Simulation summary

When H2O adsorbed on a full inhibitor layer of methanethiol (bound by MeSH → CH3S* + ½ H2; 8.1 per nm²) on pristine W(110) (1.48 nm² periodic slab model) is calculated with RPBE//r²SCAN+rVV10 (remark: r2SCAN+rVV10 missed its lab check on layers' densities and losses), the molecular ΔE_ads (negative for binding) is 0.13 eV.

We ran HSE06-D3(BJ)//r²SCAN+rVV10 on (cyclopentadienyl)trimethoxohafnium adsorbed on a full inhibitor layer of aniline (bound by aniline + OH* → C6H6N* + H2O; 4.2 per nm²), less one molecule per cell, on amorphous HfO2 with 6.7 OH per 100 Å² of surface (1.19 nm² periodic slab model) (remark: not checked against measurements; it binds more strongly between the inhibitors; one patch of a glass that a learned potential made) and found that its molecular ΔE_ads (negative for binding) is -1.07 eV.

When tetrakis(dimethylamido)molybdenum adsorbed on a full inhibitor layer of bis(dimethylamino)dimethylsilane (bound by SiMe2(NMe2)2 + H* → SiC4H12N* + C2H7N; 2.1 per nm²), less one molecule per cell, on amorphous SiO2 with 4.1 OH per nm² (1.45 nm² cell) is calculated with optB88-vdW//r²SCAN+rVV10 (remark: not checked against measurements; one patch of a glass that a learned potential made; the reference layer relaxed to a lower form; the slab has a lower form), the molecular ΔE_ads (negative for binding) is -1.01 eV.

When Mo(CO)6 adsorbed on a full inhibitor layer of (dimethylamino)dimethyl(octyl)silane (bound by SiMe2(nOct)(NMe2) → SiC12H28N* + ½ H2; 1.1 per nm²), less one molecule per cell, on bare TiN(100) (1.78 nm² cell) is calculated with optB88-vdW//r²SCAN+rVV10 (remark: not checked against measurements; its electronic state is in doubt), the molecular ΔE_ads (negative for binding) is -1.60 eV.